We ran HSE06 on the (F_O–Li_Ga) defect complex in β-gallium oxide (C2/m, No. 12) (charge +1, spin 1, on the Ga site with 4 O at a mean 1.84 Å and the O site with 3 Ga at a mean 1.91 Å, about Cs symmetry, nucleus: F with 1 Li at 1.88 Å and 2 Ga at 2.04 Å, part of the defect, 3.02 Å from the atom with the most spin) and found that its ∫(ρ↑ − ρ↓) dV over the atom's Voronoi cell is 0.002 electrons and its local p-channel spin population (PAW-sphere projection) is 0.002 electrons.
We ran r2SCAN+rVV10//rev-vdW-DF2 on *MoO2Cl2 → *MoOCl2 + *O on Mo(110) predosed with aluminum to 14.3 atoms nm⁻² (1.12 nm² cell) (remark: the same calculation in rev-vdW-DF2 missed its lab check on clean surfaces' barriers; it may split as it lands) and found that its reaction barrier measured from the adsorbed reactant is 1.00 eV.